Task: estimate the PET-MAD (a learned potential) result for the monolayer Ti/Ru(0001) surface with adsorbed oxygen.
Answer: O adsorption energy at 1/4 ML -6.34 eV, O adsorption energy from 1/4 to 1/2 ML -6.00 eV, O adsorption energy from 1/2 to 1 ML -5.61 eV and upright O vibration at 1/4 ML 551 cm⁻¹

Q: What does r2SCAN (VASP, on a learned potential's structure, spin orbit: False) give for As hopping along Si²⁺-O-Sn(for Si³⁺) at a Si(110)/SiO2 interface, model A (across 30: Si-O-Si 151°) at +5.0% strain?
A: The formation energy relative to the atom in crystalline Si is 3.57 eV and the energy change in the hop is -1.47 eV.

Q: What does the mean of r2SCAN and BEEF-vdW give for O2 on 1/4 ML O/V(110)?
A: The O2 dissociation barrier is 0.00 eV, the O2 dissociative adsorption energy is -9.79 eV and the work function before O2 arrives is 4.77 eV.

Q: What does PET-MAD (a learned potential) give for a (11-21) grain boundary in Ru?
A: The boundary energy is 0.68 J/m² and the excess volume is 0.0357 Å.